At the DFT-PBE level, a (112̄0) slab of indium gallium aluminum antimonide (InGaAl₂Sb₄) [R3m] (8.8 Å slab) shows a conduction band minimum below the vacuum level of 4.00 eV.
At the DFT-r2SCAN level, a phosphorus-for-nitrogen substitution (site 2 of 2) in tantalum niobium nitride (Ta₅NbN₃) [Cm] (1-in-9 replacement) shows a unit-cell parameter a of 5.351 Å, a b-axis lattice constant of 9.311 Å, a unit-cell parameter c of 4.988 Å, a mean dopant–neighbour distance over the 6 closest atoms of 2.319 Å and a ΔV/V (per-atom volumes) of 3.717 %.
At the DFT-r2SCAN level, Pb₄C₃Ge [P4̄m2] (remark: doubtful) shows a density of states within about 0.4 eV of the Fermi energy of 0.190 states/eV per atom.
According to DFT-PBE, Al substituting for Si (next to 4 N) in Y2Si3N4O3 [P-421m] (1 in 12) has a unit-cell parameter a of 7.676 Å, a unit-cell parameter c of 4.959 Å, a mean dopant–neighbour distance over the 4 closest atoms of 1.868 Å and a ΔV/V (per-atom volumes) of 1.274 %.
At the PET-MAD-S 1.6 (machine-learned potential) level, a (112̄0) slab of In₃NPAs [P3m1] (7.9 Å slab) shows an E_surf of 0.45 J/m².
According to DFT-PBEsol, the (110) surface of CoFe3 [P4/mmm] (7.9 Å film) has a magnetization M of 2.36 μB per atom.
At the BLYP level, a (110) slab of intermetallic TiAuCu₂ [P4/mmm] (4.5 Å slab) shows a density of states within about 0.2 eV of the Fermi energy of 0.914 states/eV per atom, a spin polarization P close to the Fermi level of 25.12 % and a largest on-site spin moment of 0.385 Bohr magnetons.
According to PET-OMat-S (machine-learned potential), intermetallic PtGa [C2] has a mean atomic volume of 17.5 Å³/atom.
At the PBE0@PBE level, a 2D sheet of As₂Sb₂Br₃Cl₃I₆ (remark: doubtful) shows a valence band maximum below the vacuum level of 7.79 eV.
According to PBE+D3(BJ), Cl substituting for S (site 2 of 4) in InGa3S4 [P3m1] (1 in 16) (remark: doubtful: the moment doesn't fit the electron count, so bands are partly filled on this k-mesh) has a net spin magnetisation per cell of 0.556 Bohr magnetons and a largest on-site spin moment of 0.046 Bohr magnetons.
According to DFT-PBE, the (101) surface of alpha-cristobalite SiO2 [P41212] (8.0 Å film) (remark: doubtful: it includes the strain energy of another functional's geometry) has an E_surf of 1.10 J/m². When SiO2 (amorphous) is measured, the mean surface energy is 0.27 J/m² (surface enthalpy).
According to DFT-PBEsol, the (11-20) surface of Cd2STe [P3m1] (4.3 Å film) has an E_surf of 0.22 J/m².